Relaxed structures from a DFT study of CH3O adsorbed on Mo(110) precovered with 10.7 O per nm²

They can include metastable forms and reference structures, such as a clean host or a free molecule. Learned potentials proposed many of the starting structures, and made any amorphous part.

A slab (CH3Mo64O13), relaxed in rev-vdW-DF2 with the first 32 atoms held:
81
Lattice="10.9074 0 0 -3.6358 10.2836 0 0 0 22.5" pbc="T T F"
Mo 0 0 6
Mo 2.727 0 6
Mo 5.454 0 6
Mo 8.181 0 6
Mo -0.909 2.571 6
Mo 1.818 2.571 6
Mo 4.545 2.571 6
Mo 7.272 2.571 6
Mo -1.818 5.142 6
Mo 0.909 5.142 6
Mo 3.636 5.142 6
Mo 6.363 5.142 6
Mo -2.727 7.713 6
Mo 0 7.713 6
Mo 2.727 7.713 6
Mo 5.454 7.713 6
Mo 0.909 1.285 8.226
Mo 3.636 1.285 8.226
Mo 6.363 1.285 8.226
Mo 9.089 1.285 8.226
Mo 0 3.856 8.226
Mo 2.727 3.856 8.226
Mo 5.454 3.856 8.226
Mo 8.181 3.856 8.226
Mo -0.909 6.427 8.226
Mo 1.818 6.427 8.226
Mo 4.545 6.427 8.226
Mo 7.272 6.427 8.226
Mo -1.818 8.998 8.226
Mo 0.909 8.998 8.226
Mo 3.636 8.998 8.226
Mo 6.363 8.998 8.226
Mo 4.566 2.559 10.44
Mo 0.892 5.193 10.446
Mo 2.714 0.038 10.487
Mo 7.297 2.503 10.459
Mo -0.891 2.553 10.457
Mo 1.801 2.616 10.51
Mo -1.794 5.122 10.465
Mo 3.628 5.122 10.473
Mo 6.399 5.065 10.466
Mo 5.465 7.634 10.452
Mo -2.692 7.678 10.465
Mo 2.716 7.703 10.464
Mo 0.002 7.761 10.458
Mo 4.567 10.214 10.45
Mo -3.595 10.261 10.503
Mo 1.818 10.273 10.48
Mo 2.74 3.954 12.604
Mo 9.175 0.901 12.66
Mo 6.47 1.179 12.711
Mo 3.712 1.402 12.673
Mo 8.335 3.475 12.664
Mo 5.504 3.767 12.742
Mo -0.027 4.174 12.69
Mo 7.424 6.013 12.695
Mo 4.676 6.333 12.65
Mo -0.992 6.829 12.668
Mo 6.514 8.597 12.662
Mo 3.743 8.9 12.707
Mo 0.954 9.08 12.68
Mo 0.776 1.64 12.819
Mo 1.848 6.541 12.781
Mo -1.839 9.364 12.832
O -0.876 2.553 13.717
O -1.767 5.174 13.689
O -2.664 7.716 13.69
O 7.097 10.243 13.725
O 7.761 0.212 13.94
O 4.962 0.39 13.887
O 2.231 0.732 13.879
O 3.984 3.065 13.912
O 1.434 4.949 13.894
O 5.918 5.388 13.921
O 5.039 7.905 13.88
O 2.276 8.111 13.911
O 6.819 2.812 14.102
C 6.75 2.774 15.55
H 5.758 2.4 15.835
H 7.537 2.097 15.905
H 6.903 3.796 15.923

A slab (CH3Mo64O13), relaxed in rev-vdW-DF2 with the first 32 atoms held:
81
Lattice="10.9074 0 0 -3.6358 10.2836 0 0 0 22.5" pbc="T T F"
Mo 0 0 6
Mo 2.727 0 6
Mo 5.454 0 6
Mo 8.181 0 6
Mo -0.909 2.571 6
Mo 1.818 2.571 6
Mo 4.545 2.571 6
Mo 7.272 2.571 6
Mo -1.818 5.142 6
Mo 0.909 5.142 6
Mo 3.636 5.142 6
Mo 6.363 5.142 6
Mo -2.727 7.713 6
Mo 0 7.713 6
Mo 2.727 7.713 6
Mo 5.454 7.713 6
Mo 0.909 1.285 8.226
Mo 3.636 1.285 8.226
Mo 6.363 1.285 8.226
Mo 9.089 1.285 8.226
Mo 0 3.856 8.226
Mo 2.727 3.856 8.226
Mo 5.454 3.856 8.226
Mo 8.181 3.856 8.226
Mo -0.909 6.427 8.226
Mo 1.818 6.427 8.226
Mo 4.545 6.427 8.226
Mo 7.272 6.427 8.226
Mo -1.818 8.998 8.226
Mo 0.909 8.998 8.226
Mo 3.636 8.998 8.226
Mo 6.363 8.998 8.226
Mo -0.9 2.552 10.427
Mo 0.928 5.137 10.438
Mo 4.556 10.27 10.45
Mo 4.576 2.547 10.466
Mo 1.834 2.56 10.469
Mo 7.289 2.552 10.488
Mo -1.775 5.115 10.498
Mo 3.667 5.122 10.458
Mo 6.408 5.107 10.489
Mo -2.68 7.681 10.492
Mo 0.029 7.695 10.497
Mo 2.743 7.707 10.454
Mo 5.476 7.698 10.485
Mo -3.612 10.263 10.458
Mo -0.877 10.262 10.468
Mo 1.823 10.276 10.483
Mo 0.95 1.225 12.566
Mo 2.799 3.837 12.569
Mo 6.443 1.204 12.713
Mo 9.185 1.158 12.686
Mo 3.663 1.272 12.739
Mo 8.315 3.728 12.716
Mo 0.106 3.765 12.703
Mo 7.424 6.329 12.729
Mo 1.976 6.388 12.698
Mo 4.666 6.393 12.657
Mo -1.782 8.945 12.748
Mo 6.43 8.902 12.662
Mo 0.995 8.953 12.741
Mo 3.706 8.956 12.719
Mo 5.506 3.848 12.76
Mo -0.749 6.357 12.761
O 4.988 0.346 13.913
O 7.793 0.294 13.911
O 2.168 0.373 13.868
O 9.711 2.744 13.891
O 4.013 2.985 13.886
O 0.714 5.301 13.878
O 8.731 5.388 13.896
O 5.913 5.473 13.908
O -0.43 8.005 13.912
O 2.336 7.976 13.911
O 5.038 7.999 13.86
O 7.715 8.024 13.901
O 6.816 2.897 14.079
C 6.806 2.892 15.531
H 7.65 2.278 15.866
H 5.853 2.458 15.86
H 6.906 3.93 15.874

A slab (CH3Mo64O13), relaxed in rev-vdW-DF2 with the first 32 atoms held:
81
Lattice="10.9074 0 0 -3.6358 10.2836 0 0 0 22.5" pbc="T T F"
Mo 0 0 6
Mo 2.727 0 6
Mo 5.454 0 6
Mo 8.181 0 6
Mo -0.909 2.571 6
Mo 1.818 2.571 6
Mo 4.545 2.571 6
Mo 7.272 2.571 6
Mo -1.818 5.142 6
Mo 0.909 5.142 6
Mo 3.636 5.142 6
Mo 6.363 5.142 6
Mo -2.727 7.713 6
Mo 0 7.713 6
Mo 2.727 7.713 6
Mo 5.454 7.713 6
Mo 0.909 1.285 8.226
Mo 3.636 1.285 8.226
Mo 6.363 1.285 8.226
Mo 9.089 1.285 8.226
Mo 0 3.856 8.226
Mo 2.727 3.856 8.226
Mo 5.454 3.856 8.226
Mo 8.181 3.856 8.226
Mo -0.909 6.427 8.226
Mo 1.818 6.427 8.226
Mo 4.545 6.427 8.226
Mo 7.272 6.427 8.226
Mo -1.818 8.998 8.226
Mo 0.909 8.998 8.226
Mo 3.636 8.998 8.226
Mo 6.363 8.998 8.226
Mo -0.866 2.536 10.432
Mo 6.444 5.16 10.444
Mo 4.504 10.269 10.439
Mo 7.242 10.277 10.434
Mo 2.707 0.006 10.495
Mo 5.428 0.02 10.534
Mo 1.866 2.541 10.452
Mo 7.315 2.537 10.468
Mo 4.598 2.561 10.487
Mo -1.74 5.11 10.492
Mo 0.972 5.129 10.456
Mo 3.705 5.151 10.459
Mo -2.698 7.716 10.484
Mo 0.01 7.698 10.463
Mo 2.72 7.714 10.455
Mo 5.47 7.711 10.472
Mo 8.483 3.749 12.646
Mo 0.412 3.848 12.63
Mo 8.839 1.084 12.679
Mo 0.562 1.203 12.671
Mo 3.109 3.897 12.657
Mo 5.851 3.939 12.654
Mo -0.777 6.334 12.747
Mo 1.978 6.38 12.723
Mo 4.671 6.398 12.728
Mo 7.444 6.353 12.72
Mo -1.916 8.918 12.675
Mo 0.816 8.891 12.711
Mo 3.565 8.88 12.684
Mo 6.304 8.898 12.667
Mo 3.258 1.236 12.853
Mo 5.99 1.368 12.903
O 9.971 2.527 13.645
O 1.847 2.494 13.679
O 4.607 2.702 13.723
O 7.404 0.333 13.837
O 4.567 0.231 13.909
O 8.742 5.339 13.896
O 3.308 5.461 13.938
O 6.036 5.479 13.92
O -0.612 8.002 13.909
O 2.162 8.01 13.93
O 7.628 8.03 13.895
O 4.944 8.063 13.908
O 0.566 5.446 14.09
C 0.564 5.49 15.54
H 0.594 6.543 15.846
H -0.357 5.006 15.892
H 1.457 4.958 15.892

A slab (CH3Mo64O13), relaxed in rev-vdW-DF2 with the first 32 atoms held:
81
Lattice="10.9074 0 0 -3.6358 10.2836 0 0 0 22.5" pbc="T T F"
Mo 0 0 6
Mo 2.727 0 6
Mo 5.454 0 6
Mo 8.181 0 6
Mo -0.909 2.571 6
Mo 1.818 2.571 6
Mo 4.545 2.571 6
Mo 7.272 2.571 6
Mo -1.818 5.142 6
Mo 0.909 5.142 6
Mo 3.636 5.142 6
Mo 6.363 5.142 6
Mo -2.727 7.713 6
Mo 0 7.713 6
Mo 2.727 7.713 6
Mo 5.454 7.713 6
Mo 0.909 1.285 8.226
Mo 3.636 1.285 8.226
Mo 6.363 1.285 8.226
Mo 9.089 1.285 8.226
Mo 0 3.856 8.226
Mo 2.727 3.856 8.226
Mo 5.454 3.856 8.226
Mo 8.181 3.856 8.226
Mo -0.909 6.427 8.226
Mo 1.818 6.427 8.226
Mo 4.545 6.427 8.226
Mo 7.272 6.427 8.226
Mo -1.818 8.998 8.226
Mo 0.909 8.998 8.226
Mo 3.636 8.998 8.226
Mo 6.363 8.998 8.226
Mo 4.552 2.551 10.449
Mo -0.896 10.254 10.419
Mo -0.871 2.543 10.48
Mo 1.85 2.539 10.473
Mo 7.293 2.556 10.458
Mo -1.784 5.126 10.485
Mo 0.956 5.117 10.49
Mo 3.67 5.114 10.484
Mo 6.384 5.135 10.459
Mo -2.704 7.698 10.486
Mo 0.032 7.698 10.484
Mo 2.755 7.702 10.476
Mo 5.464 7.712 10.483
Mo -3.632 10.276 10.469
Mo 1.847 10.27 10.45
Mo 4.567 10.268 10.461
Mo 3.73 1.179 12.639
Mo 6.425 1.27 12.566
Mo 8.321 3.853 12.647
Mo 1.048 1.132 12.701
Mo 0.177 3.768 12.708
Mo 2.889 3.768 12.749
Mo 5.644 3.841 12.706
Mo -0.819 6.327 12.748
Mo 1.939 6.33 12.713
Mo 4.651 6.377 12.724
Mo 7.367 6.38 12.728
Mo -1.783 8.91 12.659
Mo 0.881 8.925 12.669
Mo 6.393 8.949 12.73
Mo 9.106 1.289 12.751
Mo 3.608 8.979 12.762
O 4.416 2.638 13.826
O 10.492 0.332 13.872
O 7.624 0.395 13.883
O 1.502 2.784 13.878
O 9.595 2.92 13.878
O 3.248 5.402 13.91
O 5.976 5.43 13.919
O 8.669 5.429 13.919
O -0.484 8.013 13.894
O 2.197 8.02 13.892
O 4.958 8.034 13.906
O 7.749 8.04 13.894
O 0.491 5.428 14.089
C 0.476 5.449 15.54
H 1.336 4.864 15.888
H -0.47 5.003 15.873
H 0.553 6.495 15.861

A slab (CH3Mo64O13), relaxed in rev-vdW-DF2 with the first 32 atoms held:
81
Lattice="10.9074 0 0 -3.6358 10.2836 0 0 0 22.5" pbc="T T F"
Mo 0 0 6
Mo 2.727 0 6
Mo 5.454 0 6
Mo 8.181 0 6
Mo -0.909 2.571 6
Mo 1.818 2.571 6
Mo 4.545 2.571 6
Mo 7.272 2.571 6
Mo -1.818 5.142 6
Mo 0.909 5.142 6
Mo 3.636 5.142 6
Mo 6.363 5.142 6
Mo -2.727 7.713 6
Mo 0 7.713 6
Mo 2.727 7.713 6
Mo 5.454 7.713 6
Mo 0.909 1.285 8.226
Mo 3.636 1.285 8.226
Mo 6.363 1.285 8.226
Mo 9.089 1.285 8.226
Mo 0 3.856 8.226
Mo 2.727 3.856 8.226
Mo 5.454 3.856 8.226
Mo 8.181 3.856 8.226
Mo -0.909 6.427 8.226
Mo 1.818 6.427 8.226
Mo 4.545 6.427 8.226
Mo 7.272 6.427 8.226
Mo -1.818 8.998 8.226
Mo 0.909 8.998 8.226
Mo 3.636 8.998 8.226
Mo 6.363 8.998 8.226
Mo 1.861 2.528 10.433
Mo -0.923 10.27 10.423
Mo 7.255 10.261 10.447
Mo 5.446 0.018 10.476
Mo -0.868 2.545 10.492
Mo 4.57 2.552 10.478
Mo 7.28 2.563 10.514
Mo -1.74 5.141 10.464
Mo 0.985 5.114 10.46
Mo 3.687 5.126 10.466
Mo 6.41 5.15 10.461
Mo -2.706 7.698 10.475
Mo 0.031 7.712 10.478
Mo 2.738 7.706 10.487
Mo 5.458 7.706 10.463
Mo 4.528 10.278 10.466
Mo 3.421 1.204 12.642
Mo -1.836 8.87 12.644
Mo 0.813 0.962 12.696
Mo 9.068 1.198 12.688
Mo 0.273 3.715 12.656
Mo 2.981 3.929 12.695
Mo 8.45 3.859 12.684
Mo 5.739 4.014 12.701
Mo -0.709 6.26 12.739
Mo 1.941 6.385 12.673
Mo 7.418 6.381 12.725
Mo 4.683 6.453 12.73
Mo 6.35 8.876 12.724
Mo 0.845 8.981 12.682
Mo 3.598 9.014 12.716
Mo 6.109 1.361 12.905
O 1.806 2.516 13.637
O 4.595 2.474 13.706
O 9.755 2.874 13.823
O -0.486 7.948 13.84
O 10.336 0.228 13.937
O 7.512 0.428 13.858
O 8.785 5.449 13.931
O 3.241 5.505 13.921
O 2.154 8.042 13.852
O 7.735 8.019 13.91
O 4.913 8.09 13.937
O 7.018 3.056 14.049
O 5.99 5.562 13.972
C 7.055 3.18 15.493
H 7.37 4.201 15.743
H 7.776 2.443 15.87
H 6.047 2.98 15.881

A slab (Mo64O12), relaxed in rev-vdW-DF2 with the first 32 atoms held:
76
Lattice="10.9074 0 0 -3.6358 10.2836 0 0 0 22.5" pbc="T T F"
Mo 0 0 6
Mo 2.727 0 6
Mo 5.454 0 6
Mo 8.181 0 6
Mo -0.909 2.571 6
Mo 1.818 2.571 6
Mo 4.545 2.571 6
Mo 7.272 2.571 6
Mo -1.818 5.142 6
Mo 0.909 5.142 6
Mo 3.636 5.142 6
Mo 6.363 5.142 6
Mo -2.727 7.713 6
Mo 0 7.713 6
Mo 2.727 7.713 6
Mo 5.454 7.713 6
Mo 0.909 1.285 8.226
Mo 3.636 1.285 8.226
Mo 6.363 1.285 8.226
Mo 9.089 1.285 8.226
Mo 0 3.856 8.226
Mo 2.727 3.856 8.226
Mo 5.454 3.856 8.226
Mo 8.181 3.856 8.226
Mo -0.909 6.427 8.226
Mo 1.818 6.427 8.226
Mo 4.545 6.427 8.226
Mo 7.272 6.427 8.226
Mo -1.818 8.998 8.226
Mo 0.909 8.998 8.226
Mo 3.636 8.998 8.226
Mo 6.363 8.998 8.226
Mo -0.896 2.552 10.429
Mo 0.93 5.133 10.447
Mo 4.558 10.269 10.449
Mo 4.576 2.549 10.452
Mo 7.298 2.545 10.47
Mo 1.832 2.557 10.47
Mo -1.78 5.107 10.509
Mo 3.671 5.118 10.465
Mo 6.406 5.105 10.476
Mo -2.687 7.685 10.486
Mo 0.025 7.7 10.497
Mo 2.745 7.702 10.461
Mo 5.476 7.696 10.488
Mo -3.62 10.27 10.469
Mo -0.881 10.264 10.466
Mo 1.829 10.281 10.495
Mo 0.934 1.236 12.567
Mo 2.814 3.833 12.566
Mo 6.41 1.203 12.668
Mo 9.114 1.21 12.721
Mo 3.643 1.27 12.732
Mo 0.152 3.802 12.712
Mo 5.567 3.812 12.747
Mo 8.298 3.77 12.676
Mo -0.742 6.386 12.746
Mo 1.979 6.38 12.717
Mo 4.664 6.373 12.659
Mo 7.414 6.354 12.724
Mo 0.971 8.926 12.732
Mo 3.691 8.927 12.711
Mo 6.41 8.911 12.664
Mo -1.803 8.963 12.758
O 4.992 0.349 13.872
O 7.744 0.308 13.891
O 2.159 0.387 13.871
O 9.705 2.786 13.856
O 4.077 2.969 13.852
O 0.665 5.363 13.898
O 5.944 5.432 13.886
O 8.718 5.379 13.86
O -0.462 8.023 13.925
O 2.315 7.973 13.915
O 5.017 7.981 13.86
O 7.7 8.033 13.903
